Simulation summary

Formula  Space group  Method  Result
K2Au2Se3S  Amm2  r²SCAN  mean distance from S to its 2 nearest neighbours 2.397 Å
AgBSeS  Cc  r²SCAN  mean distance from S to its 2 nearest neighbours 1.914 Å; mean distance from Se to its 2 nearest neighbours 2.079 Å
Ca2Ga4Se7S  Pm  r²SCAN  mean distance from S to its 2 nearest neighbours 2.311 Å; mean distance from Se to its 2 nearest neighbours 2.420 Å
W2SnS5Te  Cm  r²SCAN+rVV10  mean distance from S to its 2 nearest neighbours 2.444 Å